DFT results

[r2SCAN+rVV10] a free-standing (0001) film of 8 cation layers cut from α (corundum, R-3c) Al2O3, indexed on a 4.8 × 4.8 × 13.0 Å cell, with 3 H2O taken up on each face per 20 Å² cell (remark: not checked against measurements): E − E(bulk R-3c corundum + free H2O) at 0 K = -112.7 meV per cation